We ran HSE on ZrSc7Sb4 in I-42m and found that its formation energy is -0.90 eV atom⁻¹. When TiMo3S2Se6 in #156 is calculated with r2SCAN+D3(BJ), the softest optical mode frequency at q = 0 (negative if unstable) is 17.30 cm^-1. We ran GGA-PBEsol on alpha-PbO2-type tin dioxide in #60 (+1.8% [010]/[100] shear strain) and found that its strain energy is 1.383 meV/atom and its shear stress component is 2.063 GPa. When In3Al2P3As2 in Imm2 is calculated with r²SCAN (remark: without LO-TO splitting), the highest phonon wavenumber at q = 0 (without LO–TO splitting) is 416 cm^-1. We ran HSE on Zn2BN2Cl in #15 and found that its calculated VBM–CBM gap is 3.79 eV. When scandium barium tantalum oxide (ScBa2TaO6) in #38 is calculated with PET-MAD-S 1.6+D3(BJ) (machine-learned potential) (remark: without LO-TO splitting), the highest phonon wavenumber at q = 0 (without LO–TO splitting) is 741 cm^-1. We ran r²SCAN on nickel zinc silicide (NiZnSi) in #74 and found that its formation energy is -0.15 eV atom⁻¹. We ran LDA on Co4Si3Ge5 in #215 and found that its average volume per atom is 13.5 A^3/atom. We ran r²SCAN on Ti4Co7Ni intermetallic in #10 (P = 20 GPa) and found that its a-axis length is 4.537 Å, its b is 4.547 Å, its lattice parameter c is 6.422 Å, its theoretical density is 8.306 g cm⁻³, its mean NN distance is 2.392 Å and its minimum distance from Ti to its nearest neighbors is 2.650 Å. When YAgIn5 intermetallic in #123 is calculated with GGA-PBEsol, the average volume per atom is 23.8 A^3/atom. When strontium calcium sulfide (Sr3CaS4) in #65 is calculated with AM05, the average volume per atom is 26.0 A^3/atom. We ran mTASK on Al5PBi2Sb2 in #44 and found that its electron effective mass is 0.22 mₑ.